| crystal | space group | case | theory | remark | energy barrier to diffusion parallel to the (001) plane uncorrected for zero-point vibrations [eV] | diffusion barrier in the (001) plane with r2SCAN zero-point correction [eV] |
|---|---|---|---|---|---|---|
| Ti2AlN | P63/mmc | C migration by the interstitial mechanism, at rest C takes a site of N and pushes that atom out | RPBE on rescaled r2SCAN geometries | not checked against measurements; the lowest interstitial has a host atom off its site, which may take a high barrier to reach; in the undisturbed crystal it would dissolve less, bind to vacancies more strongly and perhaps move faster; reaching this path from the most stable site may cost more | 1.85 | 1.80 |
| NbSi2 | #180 | interstitial O (O_{i}) diffusion | RPBE on rescaled r2SCAN geometries | not checked against measurements; reaching this path from the most stable site may cost more | 0.40 | 0.38 |
| AlCV2 | #194 | interstitial N (N_{i}) diffusion | RPBE on rescaled r2SCAN geometries | not checked against measurements | 1.86 | 1.83 |
| N3Nb4 | #139 | interstitial H (H_{i}) diffusion | RPBE on rescaled r2SCAN geometries | not checked against measurements; a lower path may have been missed | 3.18 | 3.30 |
| AlCTi2 | #194 | interstitial Cl (Cl_{i}) diffusion | RPBE on rescaled r2SCAN geometries | not checked against measurements; a lower path may have been missed | 1.02 | 1.00 |
| Ta2N | P-31m | S migration by the interstitial mechanism, at rest S takes a site of N and pushes that atom out | RPBE on rescaled r2SCAN geometries | not checked against measurements; the lowest interstitial has a host atom off its site, which may take a high barrier to reach; in the undisturbed crystal it would dissolve less, bind to vacancies more strongly and perhaps move faster; reaching this path from the most stable site may cost more | 1.72 | 1.69 |